Calculations on an O atom (bonded to 1 In, 1 Ga and 1 Zn; 3.04 Å from the defect) at an O vacancy (charge 0; the missing O was bonded to 4 In; nearest metals In at 1.8 Å, In at 1.9 Å, In at 1.9 Å, In at 3.6 Å and In at 3.7 Å) in amorphous mixed oxide of indium, gallium and zinc in the atomic proportions 5:1:3 with DFT (r2SCAN) (remark: not checked against measurements; a learned potential made the glass; with the core hole its sign may differ) yield an O 1s binding energy shift in the initial-state approximation, relative to the O mean in the pristine film of -0.59 eV and an O 1s binding energy shift in the initial-state approximation, relative to the same atom without the defect of -0.10 eV.

With DFT (r2SCAN), we obtain for an O atom (of a hydroxyl; neighbours Zn at 1.99 Å (which has 4 O), In at 2.24 Å (4 O), In at 2.44 Å (6 O); H at 0.973 Å; 0.97 Å from the defect) at interstitial H (charge -1; as a hydroxyl; nearest metals Zn at 2.4 Å, In at 2.7 Å, In at 2.8 Å, In at 2.8 Å and Ga at 3.4 Å) in amorphous mixed oxide of indium, gallium and zinc in the atomic proportions 4:2:3 (remark: not checked against measurements; a learned potential made the glass; it may ionize in a larger cell; metals trap two of the electrons, and in HSE06 such forms are almost never as stable as charge +1; includes a lasting rearrangement of the glass; without the cell's charged background, about 0.2 eV higher per unit of positive charge; with the core hole its sign may differ) an O 1s binding energy shift in the initial-state approximation, relative to the O mean in the pristine film of 1.47 eV and an O 1s binding energy shift in the initial-state approximation, relative to the same atom without the defect of 1.82 eV.

With DFT (r2SCAN), we obtain for an O atom (bonded to 2 In, 1 Ga and 1 Zn; 2.80 Å from the defect) at an O vacancy (charge 0; the missing O was bonded to 3 In and 1 Zn; nearest metals In at 1.9 Å, Zn at 1.9 Å, In at 2.1 Å, In at 3.2 Å and Zn at 3.5 Å) in amorphous mixed oxide of indium, gallium and zinc in the atomic proportions 3:2:1 (remark: not checked against measurements; a learned potential made the glass; it may ionize in a larger cell; with the core hole its sign may differ) an O 1s binding energy shift in the initial-state approximation, relative to the O mean in the pristine film of 0.20 eV and an O 1s binding energy shift in the initial-state approximation, relative to the same atom without the defect of 0.23 eV.

Calculations on an O atom (bonded to 1 In and 3 Zn; 3.07 Å from the defect) at an O vacancy (charge 0; the missing O was bonded to 1 In and 3 Zn; nearest metals Zn at 1.8 Å, Zn at 1.9 Å, In at 2.2 Å, Zn at 2.8 Å and Zn at 3.4 Å) in indium zinc oxide (amorphous, 1 In per 3 Zn) with DFT (r2SCAN) (remark: not checked against measurements; a learned potential made the glass; with the core hole its sign may differ) yield an O 1s binding energy shift in the initial-state approximation, relative to the O mean in the pristine film of -0.06 eV and an O 1s binding energy shift in the initial-state approximation, relative to the same atom without the defect of 0.16 eV.

With DFT (r2SCAN), we obtain for an O atom (bonded to 1 In, 2 Ga and 1 Zn; 3.31 Å from the defect) at an O vacancy (charge +2; the missing O was bonded to 1 In, 1 Ga and 1 Zn; nearest metals Zn at 1.7 Å, Ga at 1.9 Å, In at 2.3 Å, Ga at 3.5 Å and Ga at 3.8 Å) in amorphous mixed oxide of indium, gallium and zinc in the atomic proportions 2:3:1 (remark: not checked against measurements; a learned potential made the glass; without the cell's charged background, about 0.2 eV higher per unit of positive charge; with the core hole its sign may differ) an O 1s binding energy shift in the initial-state approximation, relative to the O mean in the pristine film of 1.07 eV and an O 1s binding energy shift in the initial-state approximation, relative to the same atom without the defect of 0.40 eV.

With DFT (r2SCAN), we obtain for an O atom (bonded to 1 Ga and 2 Zn; 3.68 Å from the defect) at an O vacancy (charge +2; the missing O was bonded to 1 Ga and 3 Zn; nearest metals Zn at 2.0 Å, Zn at 2.4 Å, Zn at 2.6 Å, Ga at 2.6 Å and Zn at 3.0 Å) in amorphous Ga-Zn oxide (Ga:Zn = 1:5) (remark: not checked against measurements; a learned potential made the glass; without the cell's charged background, about 0.2 eV higher per unit of positive charge; with the core hole its sign may differ) an O 1s binding energy shift in the initial-state approximation, relative to the O mean in the pristine film of -0.05 eV and an O 1s binding energy shift in the initial-state approximation, relative to the same atom without the defect of 0.09 eV.

Calculations on an O atom (bonded to 2 In, 1 Ga and 1 Zn; 3.73 Å from the defect) at an O vacancy (charge 0; the missing O was bonded to 3 In and 1 Ga; nearest metals In at 1.9 Å, In at 2.1 Å, In at 2.3 Å, Ga at 2.9 Å and Zn at 3.3 Å) in amorphous mixed oxide of indium, gallium and zinc in the atomic proportions 3:1:2 with DFT (r2SCAN) (remark: not checked against measurements; a learned potential made the glass; with the core hole its sign may differ) yield an O 1s binding energy shift in the initial-state approximation, relative to the O mean in the pristine film of -0.16 eV and an O 1s binding energy shift in the initial-state approximation, relative to the same atom without the defect of 0.01 eV.

With DFT (r2SCAN), we obtain for an O atom (bonded to 4 In; 3.34 Å from the defect) at an O vacancy (charge +2; the missing O was bonded to 3 In and 1 Ga; nearest metals In at 2.1 Å, Ga at 2.4 Å, In at 2.5 Å, In at 2.7 Å and Ga at 3.3 Å) in indium gallium oxide (amorphous, 3 In per 1 Ga) (remark: not checked against measurements; a learned potential made the glass; without the cell's charged background, about 0.2 eV higher per unit of positive charge; with the core hole its sign may differ) an O 1s binding energy shift in the initial-state approximation, relative to the O mean in the pristine film of -0.07 eV and an O 1s binding energy shift in the initial-state approximation, relative to the same atom without the defect of -0.23 eV.

With DFT (r2SCAN), we obtain for an O atom (bonded to 4 Zn; 2.86 Å from the defect) at interstitial H (charge -1; as H on metal; nearest metals Zn at 1.6 Å, In at 2.0 Å, Zn at 2.4 Å, Zn at 2.7 Å and Zn at 3.1 Å) in indium zinc oxide (amorphous, 1 In per 1 Zn) (remark: not checked against measurements; a learned potential made the glass; usually not the lowest form at this charge; includes a lasting rearrangement of the glass; without the cell's charged background, about 0.2 eV higher per unit of positive charge; with the core hole its sign may differ) an O 1s binding energy shift in the initial-state approximation, relative to the O mean in the pristine film of -0.15 eV and an O 1s binding energy shift in the initial-state approximation, relative to the same atom without the defect of -0.08 eV.

Calculations on an O atom (bonded to 4 In; 3.63 Å from the defect) at an O vacancy holding one H (charge -1; as H on metal; the missing O was bonded to 4 In; nearest metals In at 1.9 Å, In at 2.2 Å, In at 2.4 Å, In at 2.4 Å and In at 3.4 Å) in In2O3 (amorphous) with DFT (r2SCAN) (remark: not checked against measurements; a learned potential made the glass; it may ionize in a larger cell; metals trap two of the electrons, and in HSE06 such forms are almost never as stable as charge +1; includes a lasting rearrangement of the glass; without the cell's charged background, about 0.2 eV higher per unit of positive charge; with the core hole its sign may differ) yield an O 1s binding energy shift in the initial-state approximation, relative to the O mean in the pristine film of -0.16 eV and an O 1s binding energy shift in the initial-state approximation, relative to the same atom without the defect of -0.22 eV.

Calculations on an O atom (bonded to 2 In and 2 Zn; 3.84 Å from the defect) at an O vacancy with one H 4.0 Å away (charge -1; as H on metal; the missing O was bonded to 4 Zn; the metals nearest to the vacant site are In at 1.9 Å, Zn at 2.0 Å, Zn at 2.0 Å, Zn at 2.0 Å and In at 3.2 Å) in indium zinc oxide (amorphous, 1 In per 5 Zn) with DFT (r2SCAN) (remark: not checked against measurements; a learned potential made the glass; it may ionize in a larger cell; metals trap two of the electrons, and in HSE06 such forms are almost never as stable as charge +1; without the cell's charged background, about 0.2 eV higher per unit of positive charge; with the core hole its sign may differ) yield an O 1s binding energy shift in the initial-state approximation, relative to the O mean in the pristine film of -0.26 eV and an O 1s binding energy shift in the initial-state approximation, relative to the same atom without the defect of -0.55 eV.

With DFT (r2SCAN), we obtain for an O atom (bonded to 3 In and 1 Ga; to 3 In without the defect; 3.36 Å from the defect) at interstitial H (charge -1; as a hydroxyl; nearest metals Zn at 2.6 Å, Zn at 2.7 Å, In at 3.0 Å, Ga at 3.5 Å and In at 3.8 Å) in a-InGaZnO4 at a low density of 4.75 g/cm³ (remark: not checked against measurements; a learned potential made the glass; the structure isn't a minimum in HSE06; metals trap two of the electrons, and in HSE06 such forms are almost never as stable as charge +1; includes a lasting rearrangement of the glass; without the cell's charged background, about 0.2 eV higher per unit of positive charge; with the core hole its sign may differ) an O 1s binding energy shift in the initial-state approximation, relative to the O mean in the pristine film of -0.25 eV and an O 1s binding energy shift in the initial-state approximation, relative to the same atom without the defect of -0.08 eV.